DFT results

Crystal	Space group	System	Method	Remark	E$_{vac}$ − E$_{CBM}$ [eV]	measured
Cu$_2$GeS$_3$	Imm2	(1 0 0) surface, 7.5 Å thin film	DFT-HSE06	-	4.85	-
CdAg$_2$GeSeTe$_3$	Cm	(0 1 0) surface, 4.4 Å thin film	DFT-HSE06	-	3.67	-
ZnBaP	-	(010) thin film, with a thickness of about 12 Å, orientation given in the ordered crystal's own axes	DFT-HSE06	doubtful: this k-mesh is coarse for a metal	2.39	-
Sc$_2$Se$_3$	P2$_1$/m	(1 0 0) surface, 13.0 Å thin film	MGGAC	-	5.68	-
TlLaI	-	ultrathin sheet	optB88-vdW	-	3.90	-
BeO	P6$_3$/m	(0001) surface, 6.9 Å thin film	DFT-r2SCAN	-	1.21	BeO (P63mc): electron affinity = 1.5 eV
GaInNAs	Pmc2$_1$	(1 1 0) surface, 9.9 Å thin film	HISS+SOC	-	4.24	-
Zn$_2$CdSe$_3$	-	ultrathin sheet	DFT (LDA)	-	4.13	-
ThSrBr$_6$	Pmma	ultrathin sheet, 2L	r2SCAN+D3(BJ)	-	4.13	-
SnPb$_4$S$_2$Se$_3$	Cm	(0 1 0) surface, 6.4 Å thin film	DFT-r2SCAN	-	3.84	-
NbVO$_4$	C2/m	(0 0 1) surface, 12.5 Å thin film	DFT-HSE06	-	3.07	-
ScLa$_3$O$_6$	Amm2	(0 1 0) surface, 4.7 Å thin film	HSE12s+SOC	-	2.48	-
VPbO$_3$Cl	Pnma	(0 0 1) surface, 7.1 Å thin film	HISS+SOC	-	4.57	-
SrHN	I4mm	(1 0 0) surface, 9.4 Å thin film	DFT-r2SCAN	-	1.33	-
Cd3Zn2SeTe4	R3m	(11-20) surface, 4.4 Å film	DFT-HSE06	-	3.12	-
VMoWSe$_6$	Cm	ultrathin sheet, 1 monolayer	HSE06+D3(BJ)	-	5.01	-
VOBr2	Immm	sheet, 3 layers	HSE06+D3(BJ)	doubtful: this k-mesh is coarse for a metal	6.14	-
Zn$_2$SiF$_8$	C2/m	(0 1 0) surface, 9.7 Å thin film	mBEEF	-	4.65	-
HgI$_2$	-	substitutional cadmium on the mercury site (Cd$_{\mathrm{Hg}}$) in a sheet, substitution level 1/8	DFT (LDA)	-	4.55	-
CsYbI3	Pnma	(100) surface, 8.6 Å film	BEEF-vdW	4f levels left out	2.86	-
KBr$_2$	C2/m	(0 1 0) surface, 4.9 Å thin film	HSEsol	-	3.64	-
BiTlRbCs	-	(010) thin film, ≈9-Å-thick layer with the outermost Rb substituted by Na, indices in the ordered crystal's lattice basis	DFT-HSE06	-	1.90	-
Ag$_2$CaLi$_2$P$_2$	R-3m	(11-20) surface, 10.6 Å thin film	DFT-r2SCAN	-	3.89	-
NiSrTeO$_6$	P312	(11-20) surface, 5.0 Å thin film	DFT-r2SCAN	-	5.62	-
HfAg$_2$BaSe$_4$	I222	(0 0 1) surface, 4.2 Å thin film	DFT-r2SCAN	-	3.18	-
K2PdF3Br	Amm2	(010) surface, 19.8 Å film	DFT-PBEsol	-	3.85	-
Zn$_2$CdSe$_2$Te	P3m1	(11-20) surface, 8.4 Å thin film	DFT-HSE06	-	3.63	-
LaLu2AlO6	Pmn21	(010) surface, 11.1 Å film	r2SCAN+D3(BJ)	-	1.45	-
Ag$_2$SiSe$_3$	Cmc2$_1$	(1 0 0) surface, 6.0 Å thin film	DFT-HSE06	-	3.56	-
Ta$_3$TeI$_7$	P6$_3$mc	ultrathin sheet, 2L	HSE06+D3(BJ)	doubtful	5.04	-
GeTe	R-3m	ultrathin sheet, 3L	r2SCAN+SOC	-	3.97	GeTe (R3m): electron affinity = 4.2 eV (2e+20 carriers per cm³, from Al-Al2O3-GeTe junction, tunnelling)
CsNaZnS2	C2/c	(001) surface, 8.2 Å film	DFT-PBEsol	-	2.29	-